Simulation summary

magnesium indium sulfide (Imma) was studied in rVV10, where its isotropic shear modulus equals 24.8 GPa, its isotropic Young's modulus equals 66.1 GPa and its isotropic Poisson's ratio equals 0.332.